DFT results

Task: estimate the r2SCAN+rVV10 result for Ir incorporated on the Sn sublattice (Ir_Sn) in α-tin monosulfide (1 of 16 replaced).
Answer: ΔE_sub 2.52 eV

Task: estimate the PET-OMat-S (machine-learned potential) result for TaSiGe in P3_112, trigonal.
Answer: volume 15.6 Å³ per atom

Q: What does hybrid DFT (HSE06) give for BeCdHgTe3 in Cm, monoclinic?
A: The calculated Eg (direct) is 1.488 eV and the orientationally averaged effective hole mass (harmonic average) is 0.231 m_0.

Task: estimate the hybrid DFT (HSE06) result for a (110) thin film of Bi3SbS6 (thickness ≈ 8 Å, indices referred to the ordered cell, O substituted for the outermost S).
Answer: calculated Eg (direct) 1.784 eV